Simulation summary

In2GaSiS3 (space group P-3m1, trigonal) by HSE06+D3 => theoretical direct band gap 1.59 eV, theoretical band gap with SOC 1.59 eV, ρ 4.33 g/cm3, energy above the lowest-energy combination of other phases 37 meV/atom